{"formula": "O vacancy filled by one H in amorphous InGaZnO4", "case": "N = 4 sites, environment 2 Ga + 1 Zn, mean", "xc": "HSE06 hybrid DFT", "remark": "a learned potential made the glass; not checked against measurements; in r2SCAN it would probably ionise first at some sites", "E_a,min of a single metal-to-metal H hop, q = +1 [eV]": 1.56}
{"formula": "vacuum-separated ZrO2 (001) slab containing 6 cation planes and constructed from the non-centrosymmetric orthorhombic structure (space group Pca2_1)", "case": "1×2 slab, polar c axis, OH⁻ and H⁺ adsorbed on the positive and negative faces respectively, 3 of each per 53 Å² cell", "xc": "one-shot HSE06 on r2SCAN+rVV10 orbitals and geometries", "remark": "this method missed its lab check; sensitive to the arrangement of H; the k-mesh can miss a band edge", "E_vac − E_VBM(bulk) at the positive polar surface [eV]": 7.99, "bulk-referenced ionization potential of the negatively polarized surface [eV]": 7.47}